Simulation summary

- MgTa$_{2}$O$_{4}$ (space group Pnnm), temperature: 300, grain: 20: Boltzmann equation in the hybrid HSE06 average κ$_{L}$ at room temperature (HSE06, BTE) 36.16 W m-1 K-1, HSE06 Boltzmann-transport lattice thermal conductivity κ$_{l}$ along the poorest-conducting direction at room temperature 9.47 W m-1 K-1, ratio of maximum to minimum directional lattice thermal conductivity at room temperature from the Boltzmann transport equation with HSE06 5.80, mean ratio of phonon linewidth to phonon frequency at room temperature from the Boltzmann equation with HSE06 force constants 0.70 %, coherence (tunnelling) conductivity normalised to total κ$_{L}$ at room temperature (HSE06 + BTE) 0.49 %, orientation-averaged phonon thermal conductivity at room temperature for a crystallite size of 20 nm, calculated with the HSE06 hybrid functional 9.3 W m-1 K-1
- ordered CdTe$_{0.25}$S$_{0.75}$ (space group P$\bar{4}$3m), temperature: 300: Boltzmann equation in PET-MAD, on a structure that the potential relaxed and DFT didn't relative coherence contribution to the lattice thermal conductivity at room temperature (BTE, machine-learned potential) 2.53 %, relative contribution of four-phonon processes to the scattering of heat-carrying modes at room temperature, from the Boltzmann transport equation with a machine-learned potential 26.1 %, thermal-conductivity-weighted median phonon mean free path at room temperature from the BTE with a machine-learning interatomic potential 138.9 nm, lattice contribution to the a-axis thermal conductivity at room temperature (MLFF + BTE) 5.35 W m-1 K-1, κ$_{L}$ along b at room temperature (BTE, MLIP) 5.35 W m-1 K-1, phonon thermal conductivity along the c axis at room temperature from the BTE with an ML potential 5.35 W m-1 K-1
- RbTlZnSiTe4 (space group I222): HSE06 cell volume per atom 33 Å³ per atom
- LiNbIrGa (space group F$\bar{4}$3m), carriers: electrons: a model fitted to full electron-phonon transport (PBEsol, on bands fitted to HSE06's, with spin-orbit coupling) optimal orientation-averaged n-type S²σ from a model fitted to full e-ph matrix elements 43 μW/(cm K²)
- RaTiS3 (space group P63/mmc), (21-30) surface: r2SCAN+rVV10 surface energy per unit area 0.6 J/m²
- Li$_{2}$Ti$_{4}$O$_{9}$ (space group P$\bar{3}$c1): HSE06 theoretical E$_{g}$ 4.2 eV
- orthorhombic TaW₂TcS₈ (space group Cmcm): HSE06+D3 theoretical smallest direct gap 1.73 eV, theoretical SOC-corrected band gap 1.00 eV, mass per unit volume 7.38 g/cm^3, energy relative to competing phases 1 meV per atom
- Au$_{3}$Hg (221) surface (space group Pm$\bar{3}$m): r2SCAN surface energy per unit area 0.7 J/m²
- TiNbO$_{3}$N (space group P2$_{1}$): Meep, on r2SCAN with the gap of HSE06 metalens zone efficiency at 532 nm 80 %
- Al$_{2}$Si (space group P6$_{3}$/mmc): r2SCAN, from the Fermi surface mean intraband plasma frequency 10.16 eV
- Ti$_{5}$NbC$_{6}$ (10$\bar{1}$) surface (space group C2/m): r2SCAN surface energy per unit area 1.7 J/m²
- IrP$_{3}$O$_{9}$ (space group Cc): HSE06 cell volume per atom 12 Å³ per atom
- Y$_{14}$Cu$_{2}$P$_{6}$S$_{7}$ (space group R$\bar{3}$m): r2SCAN, from the optical spectrum Drude plasma energy ħω_p 3.55 eV
- CsTi$_{4}$Ge$_{4}$Te$_{4}$ (space group Cmmm): PBEsol ρ$_{ph}$(300 K) along the most conductive axis 17.52 uOhm cm, ρ$_{max}$/ρ$_{min}$ over crystal directions 52.61, phonon-limited electrical resistivity at 77 K from the Ziman formula 3.31 uOhm cm, phonon-limited (1/ρ)(dρ/dT) at room temperature 0.378 % per K, Drude relaxation time at room temperature 26.8 fs, plasma frequency (PBEsol) 2.65 eV
- NiSiTeO$_{6}$ (space group P312): r2SCAN+U mass per unit volume 5.69 g/cm^3, energy relative to competing phases 73 meV per atom
- arsenopyrite-type rhodium diphosphide (space group P2$_{1}$/c), carriers: holes, per-atom: 0.1: r2SCAN r2SCAN superconducting transition temperature at a doping of 0.1 holes per atom 5.8 K, T$_{c}$ (anisotropic, r2SCAN, 0.1 holes/atom) 6.5 K, λ (r2SCAN, 0.1 holes/atom) 0.65, logarithmic average frequency of the Eliashberg function α²F(ω) from r2SCAN with 0.1 doped holes per atom 19.2 meV
- TiGeO4 (space group I41md): HSE06 ΔE$_{f}$ -2.4 eV per atom
- TaTc (space group Pm-3m), (100) surface: r2SCAN electron work function 3.1 eV
- Ta$_{2}$Ni$_{4}$Al (space group R$\bar{3}$m): r2SCAN ΔE$_{f}$ -0.3 eV per atom
- MgMo$_{2}$O$_{4}$ (space group Fd$\bar{3}$m), double counting: following, bands: r2scan, kelvin: 600, wavelength: 633: r2SCAN+DMFT at 600 K with no U on the anions (remark: as a metal, which may be false) theoretical paramagnetic bandgap E$_{g}$ in the dynamical mean-field theory optics calculation 0.0 eV, 633 nm optical reflectivity within DMFT 30 %, DMFT absorption coefficient at 633 nm 23.2 per μm, DMFT optical spectral weight below 0.5 eV relative to band theory 74 %, solar absorptivity of the planar metal surface from dynamical mean-field theory 56 %, daylight transmittance of a 10 nm film of the metal from dynamical mean-field theory 84 %
- MgCd$_{4}$Ge$_{2}$Te$_{4}$Se$_{3}$ (space group P3m1): r2SCAN ΔE$_{f}$ -0.6 eV per atom
- Cu$_{3}$ZnS$_{8}$ (space group R$\bar{3}$): r2SCAN, from the optical spectrum Drude plasma energy ħω_p 3.49 eV
- CaAl2O4 (space group P21/m): HSE06 theoretical smallest direct gap 6.46 eV
- NiCo$_{2}$(AsO$_{4}$)$_{2}$ (space group P2$_{1}$/c): r2SCAN+U (remark: the magnetic order is undecided) maximum on-site magnetic moment 2.61 μB, net magnetization 0.15 T, magnetic energy difference ΔE = E$_{other}$ − E$_{FM}$ (lowest-energy other order) -10 meV per magnetic atom